DFT results

HSE06+D3(BJ) gives the B1 CsI(001) surface (t_film = 7.8 Å) an electron affinity of 1.29 eV. When CsI (Pm-3m) is measured, the electron affinity is 0.1 eV.